First-principles data

Crystal, Case, Method, Transition-state Bader charge of the reacting Ni atom [e], Transition-state Bader charge of the reacting H atom [e]
"hydroxylated (101) surface of α-cristobalite SiO2, 4.9 OH nm⁻², all single silanols", "reaction O-Ni(acac)* + HCOOH → O-Ni(O2CH)* + Hacac (co-reactant's ligand exchange; following O-H* + Ni(acac)2 → O-Ni(acac)* + Hacac; the grafted Ni is bonded to one O and one OH of the surface), 1.63 nm² simulation cell", r2SCAN+rVV10, 1.37, 0.65